DFT results

Calculations on the reaction O-H* + MoO2Cl2 → O-MoO2Cl* + HCl at a full inhibitor layer of (diethylamino)trimethylsilane (bound by SiMe3(NEt2) + H* → SiC3H9* + C4H11N; 2.8 per nm²) on amorphous SiO<sub>2</sub> surface with an OH density of 4.1 nm⁻² (1.45 nm² slab cell, gas phase at 10 Pa) with transition-state theory on optB88-vdW//r²SCAN+rVV10 (remark: not checked against measurements; one patch of a glass that a learned potential made; the slab has a lower form; with estimated vibrations) yield a Arrhenius activation energy of the reaction from the adsorbed state (400 °C) of 1.18 eV, a log10 of the rate constant of the reaction from the adsorbed state in s⁻¹ (400 °C) of 2.6, a log10 of the reverse rate constant in s⁻¹ (400 °C) of 7.9 and a log10 of the reaction probability per collision (400 °C) of -10.4. With optB88-vdW//rev-vdW-DF2, we obtain for the reaction CH3OH* → CH3O* + H* on Rh(111) precovered with 6.0 CO per nm² (1.01 nm² cell) (remark: not checked against measurements) a reaction energy (each species adsorbed separately) of 0.07 eV.